* BaPbSnTeSe₂ [#8]: r2SCAN+rVV10 total magnetic moment per atom 0.0 μB per atom
* La₂SmInSbAs₂ [#129]: r2SCAN (remark: 4f moments left out) total magnetic moment per atom 0.0 μB per atom
* Bi₃SbS₆ [#26]: r2SCAN+D4 total magnetic moment per atom 0.0 μB per atom
* TaN₂H [#160]: r2SCAN+rVV10 total magnetic moment per atom 0.0 μB per atom
* CsLa₇Al₄Si₄As₂Te₂ [#166]: r2SCAN+rVV10 total magnetic moment per atom 0.0 μB per atom
* MgPt₃Sn₅ [#44]: r2SCAN total magnetic moment per atom 0.0 μB per atom
* Rb₂SnTe₃ [#12]: r2SCAN+rVV10 total magnetic moment per atom 0.0 μB per atom
* Zr₄VN [#15]: r2SCAN total magnetic moment per atom 0.0 μB per atom
* Ta₂Nb₂BiSe [#51]: r2SCAN total magnetic moment per atom 0.0 μB per atom
* AlGeAsO₆ [#7]: r2SCAN+rVV10 total magnetic moment per atom 0.0 μB per atom
* NaRh₄Ga₂Bi₂ [#123]: r2SCAN total magnetic moment per atom 0.0 μB per atom
* SrAgCuSiTe₄ [#82]: HSE06+D3 total magnetic moment per atom 0.0 μB per atom
* NaZr₂TaC₂O₂ [#166]: r2SCAN total magnetic moment per atom 0.0 μB per atom
* CsNi₈Cu₁₂Te₄ [#123]: r2SCAN+rVV10 total magnetic moment per atom 0.0 μB per atom
* SrMo₂O₇ [#166]: r2SCAN total magnetic moment per atom 0.0 μB per atom
* RuP₄O₁₁ [#2]: r2SCAN+rVV10 total magnetic moment per atom 0.0 μB per atom